First-principles data

* CoSn2 in No. 140, Cu incorporated on the Co sublattice, substitution level 1/8: OFR2 density of electronic states g(E) within roughly 0.4 eV on either side of the Fermi level 0.520 states/eV per atom
* Ta5Si3 in No. 69, Bi incorporated on the Si sublattice (9-fold site), substitution level 1/12: r2SCAN+rVV10 density of electronic states g(E) within roughly 0.4 eV on either side of the Fermi level 0.383 states/eV per atom